{"compound": "Mn3Ag11", "space_group": "C2/m, #12", "method": "PBEsol", "avg. NN distance at the Ag site (12 neighbors) [angstrom]": 2.838}
{"compound": "Pd8AgGe2", "space_group": "C2/m, #12", "method": "r2SCAN", "avg. NN distance at the Ag site (12 neighbors) [angstrom]": 2.888}
{"compound": "Pt2NiAg3", "space_group": "C2/m", "method": "r2SCAN", "avg. NN distance at the Ag site (12 neighbors) [angstrom]": 2.788}
{"compound": "Co3Au3Ag2", "space_group": "Pm", "method": "PBEsol", "avg. NN distance at the Ag site (12 neighbors) [angstrom]": 2.772}
{"compound": "MnAg10", "space_group": "C2/m, #12", "method": "PBEsol", "avg. NN distance at the Ag site (12 neighbors) [angstrom]": 2.856}